DFT results

We ran r²SCAN on the (010) surface of Fe3CoPdNi [Cm] (3.6 Å film) and found that its work function is 4.55 eV.